DFT results

According to DFT-r2SCAN, a nearest-neighbor Hᵢ–Sr_Hf pair in monoclinic HfO₂ (total magnetization (μB): 0 for q = +1, 1 for q = 0) (remark: one charge is never the lowest (negative U); the host also self-traps holes; such energies were too low in their lab check) has a vertical photoionization energy for hole emission from charge state +1 of 3.94 eV.

According to HISS, a nearest-neighbor Hᵢ–P_Si pair in 4H-SiC (at a hexagonal (h) Si lattice site, total spin moment 0 μB in the +2 charge state and 1 μB in the +1 charge state, a metastable rather than ground state in the +2 charge state) (remark: one charge is never the lowest (negative U); the pair isn't bound at some charges; such values missed their lab check) has a vertical optical ionization energy, electron to the conduction band, initial charge state +1 of 3.29 eV and a vertical luminescence energy for valence-band hole capture, initial defect charge +1 of 0.39 eV.

At the HISS level, Rh_Ga in InGaZnO₄ [P2/m] (cation-ordered cell, M = 2 μB at charge 0, M = 1 μB at charge -1) (remark: such values missed their lab check) shows a vertical optical ionization energy, electron to the conduction band, initial charge state -1 of 1.82 eV and a vertical luminescence energy for valence-band hole capture, initial defect charge -1 of 2.22 eV.

At the HISS level, Sb_N in beta-Si₃N₄ (nitrogen site having 3 silicon neighbours, mean distance 1.74 Å, excess of spin-up over spin-down worth 0 μB at charge -2 and 1 μB at charge -3) (remark: it has rearranged away from the named sites; one charge is never the lowest (negative U); such values missed their lab check) shows a vertical optical ionization energy, electron to the conduction band, initial charge state -3 of 1.90 eV and a vertical luminescence energy for valence-band hole capture, initial defect charge -3 of 4.72 eV.